At the LAK level, Ag1 Ba1 Co1 In2 [I4mm, #107] (remark: doubtful: it includes the strain energy of another functional's geometry) shows a formation energy from the elements of 0.0 eV/atom.
At the LAK level, Co1 Cu2 Ni1 [R$\bar{3}$m, #166] (remark: doubtful: it includes the strain energy of another functional's geometry) shows a formation energy from the elements of 0.1 eV/atom.
At the WC level, C2 Ge1 Si2 Sn1 [Imm2, #44] (remark: doubtful: it includes the strain energy of another functional's geometry) shows a formation energy from the elements of 0.2 eV/atom.
At the GGA-PBE level, Co4 Hf1 Sc1 [F$\bar{4}$3m, #216] (remark: doubtful: it includes the strain energy of another functional's geometry) shows a formation energy from the elements of -0.3 eV/atom.
At the rVV10 level, MgCu2-type ZrV$_{2}$ (remark: doubtful: it includes the strain energy of another functional's geometry) shows a formation energy from the elements of 0.0 eV/atom.
At the r²SCAN level, Si5 Sn3 [P3m1, #156] shows a formation energy from the elements of 0.2 eV/atom.
According to LAK, HfZrN2 [P4/mmm] has a formation energy from the elements of -1.8 eV/atom.
At the GGA-PBEsol level, C14 ScFe$_{2}$ [P6$_{3}$/mmc, #194] (FM spin arrangement) shows a formation energy from the elements of -0.3 eV/atom.
At the rVV10 level, As1 Br1 In1 Tl1 [Fmmm, #69] (remark: doubtful: it includes the strain energy of another functional's geometry) shows a formation energy from the elements of -0.3 eV/atom.
According to PBE+U, Cu1 Gd1 O8 Pt6 [Pm$\bar{3}$, #200] has a formation energy from the elements of -1.1 eV/atom.
According to GGA-PBE, Al1 As1 In2 N2 [P3m1, #156] has a formation energy from the elements of -0.1 eV/atom.
At the GGA-PBE level, BaPtSb [P-6m2] shows a formation energy from the elements of -0.9 eV/atom.